Compound & System & Theory & Remark & Result \\
\hline
α-cristobalite SiO2(101) with 4.9 single silanols per nm² & C atom (in C4H11HfO3; bonded to 2 H, O and C; one of 2 alike) of the adsorbed product of the step O-Hf(OEt)3* + H2O → O-Hf(OH)(OEt)2* + EtOH (earlier: Hf(OEt)4 monomer binds at O-H and loses OEt as EtOH), coverage 0.61 per nm² & PBEsol ΔSCF on r²SCAN+rVV10 geometries & its lab check passed, but had no case like this; the product may have lower forms & carbon 1s ionisation energy referred to the adsorbate-free surface's vacuum level after calibration against a single measured line 291.73 eV \\
(0001) face of ruthenium with 25% of its hcp hollows filled by oxygen in a 2×2 superstructure & C atom (in C8H13Pt; bonded to 3 C and Pt) of the adsorbed product of the step Pt(MeCp)Me3 → Pt(MeCp)Me2* + Me*, adsorbed at a surface density of 0.99 × 10¹⁴ per cm² & r²SCAN ΔSCF on r²SCAN+rVV10 geometries & its lab check passed, but had no case like this; the product may have lower forms & C 1s core-level binding energy relative to E$_F$ (calibrated against one experimental peak) 284.80 eV \\
HfO$_2$($\bar{1}$11) (monoclinic, hydroxylated, 2.3 terminal OH nm⁻² + 2.3 bridging OH nm⁻²) & C atom (bonded to 3 H and C; one of 3 alike) of intact adsorbed (2,4-dimethylpentadienyl)(ethylcyclopentadienyl)ruthenium, adsorbed at a surface density of 0.76 × 10¹⁴ per cm² & PBEsol ΔSCF on r²SCAN+rVV10 geometries & its lab check passed, but had no case like this & carbon 1s ionisation energy referred to the adsorbate-free surface's vacuum level after calibration against a single measured line 289.94 eV \\
bare (111)-oriented iridium surface & C atom (bonded to 2 H and 2 C; C-C 1.52 Å) of intact adsorbed BuSH, adsorbed at a surface density of 0.98 × 10¹⁴ per cm² & PBEsol ΔSCF on r²SCAN+rVV10 geometries & its lab check passed, but had no case like this & C 1s core-level binding energy relative to E$_F$ (calibrated against one experimental peak) 284.35 eV \\
bare NiAl(110) surface & C atom (bonded to H, C and S, and to Al of the surface; one of 2 alike) of intact adsorbed thiophene, adsorbed at a surface density of 1.08 × 10¹⁴ per cm² & RPBE ΔSCF on r²SCAN+rVV10 geometries & its lab check passed, but had no case like this & C 1s core-level binding energy relative to E$_F$ (calibrated against one experimental peak) 283.92 eV \\
bare (111)-oriented copper surface & C atom (bonded to H and 2 C; one of 5 alike) of intact adsorbed aniline, adsorbed at a surface density of 1.14 × 10¹⁴ per cm² & RPBE ΔSCF on r²SCAN+rVV10 geometries & its lab check passed, but had no case like this & C 1s core-level binding energy relative to E$_F$ (calibrated against one experimental peak) 284.54 eV \\
hydroxylated α-Al2O3(0001), with 15.3 bridging OH per nm² & C atom (in C6H17HfN2O; bonded to 3 H and N; one of 2 alike) of the adsorbed product of the step O-Hf(NEtMe)3* + H2O → O-Hf(NEtMe)2(OH)* + HNEtMe (earlier: Hf(NEtMe)4 binds at O-H and loses NEtMe as HNEtMe), coverage 0.73 per nm² & r²SCAN ΔSCF on r²SCAN+rVV10 geometries & its lab check passed, but had no case like this; the product may have lower forms & carbon 1s ionisation energy referred to the adsorbate-free surface's vacuum level after calibration against a single measured line 289.48 eV \\
p(2×1)-O/Mo(110) (0.5 ML, threefold hollow) & C atom (in C6H13S; bonded to 2 H, C and S) of reacted HexSH (split into C6H13S (on Mo) and H (on Mo)), adsorbed at a surface density of 0.89 × 10¹⁴ per cm² & r²SCAN ΔSCF on r²SCAN+rVV10 geometries & its lab check passed, but had no case like this; other products may be lower & C 1s core-level binding energy relative to E$_F$ (calibrated against one experimental peak) 284.56 eV \\
Si(100)-2×1 surface saturated with H–Si–Si–OH dimers, all oriented the same way within a row & C atom (in C4F5; bonded to 2 F and C; 1.9 Å above the adsorbate-free surface's top heavy atom) of reacted hexafluorobutadiene (split into C4F5 (on Si) and F (on Si)), adsorbed at a surface density of 0.85 × 10¹⁴ per cm² & PBEsol ΔSCF on r²SCAN+rVV10 geometries & its lab check passed, but had no case like this; other products may be lower; less sure, as electrons probably drifted into a level that the hole pulls down & carbon 1s ionisation energy referred to the adsorbate-free surface's vacuum level after calibration against a single measured line 293.69 eV \\
amorphous Si3N4 with 4.3 NH2 and 4.3 NH per nm² & C atom (bonded to 3 H and N; one of 8 alike) of intact adsorbed Mo(NMe2)4, coverage 0.86 per nm² & HSE06 ΔSCF on r²SCAN+rVV10 geometries & its lab check passed, but had no case like this; one small patch, and a learned potential made the glass; the surface is metastable, as it has a lower form; partly dissociated, with a bond stretched by over 18%; a bond of the surface opens & carbon 1s ionisation energy referred to the adsorbate-free surface's vacuum level after calibration against a single measured line 290.02 eV \\
bare RuAl(110) surface & C atom (in CF; bonded to F, and to Ru of the surface) of reacted CF3 (split into CF (on Ru) and 2 × F (on Al and Ru)), adsorbed at a surface density of 1.00 × 10¹⁴ per cm² & r²SCAN ΔSCF on r²SCAN+rVV10 geometries & its lab check passed, but had no case like this; other products may be lower & C 1s core-level binding energy relative to E$_F$ (calibrated against one experimental peak) 285.91 eV \\
gaseous butanol (BuOH) & C atom (bonded to 2 H and 2 C; C-C 1.51 to 1.52 Å), isolated molecule & r²SCAN ΔSCF on r²SCAN+rVV10 geometries & - & E$_B$(C 1s) (E$_{vac}$ = 0, calibrated to one experimental line) 290.48 eV; shift in C 1s core ionisation energy relative to carbon attached to 4 H in CH$_4$ gas -0.36 eV; initial-state contribution to the C 1s core-level shift relative to C bonded to 4 H in gas-phase CH$_4$ 0.37 eV; electronic relaxation part of the carbon 1s XPS shift, referenced to C attached to 4 H in CH$_4$ vapour -0.73 eV \\